First-principles data

Crystal, Space group, Theory, Mean interband ε″ (800–2500 nm)
Hf₇B₄C₄, "Immm, no. 71", r²SCAN, 19
Pt₁₂Cu₃Ga, "P4/mmm, no. 123", r²SCAN, 67
Sr₂AlGe₃, "Fmmm, no. 69", r²SCAN, 24
Ti₄WRu₅, "P4/mmm, no. 123", r²SCAN, 33
TaNb₄Se₂S₂, "C2/m, no. 12", r²SCAN, 37
Mg₂Ir₅B₂P, "P4/mbm, no. 127", r²SCAN, 20
Pd5AgBi2, I4/mmm, r²SCAN, 38
CaMg₂CuAu₄, "R3̄m, no. 166", r²SCAN, 46
ScZr, "C2/m, no. 12", r²SCAN, 35
Sr₂AgAu₄Sb₃, "P4̄m2, no. 115", r2SCAN+rVV10, 23
Nb₂PtSe₂S₄, "C2/m, no. 12", r2SCAN+rVV10, 4.9
Y₂NbPt₉, "P4/mmm, no. 123", r²SCAN, 22